Experiment gives Mg2Ni (P6222) a formation enthalpy of -51.9 kJ/mol. With TPSS, we obtain for tetragonal Mg$_{2}$Ni in I4/mcm a ΔE$_{f}$ of -0.11 eV/atom.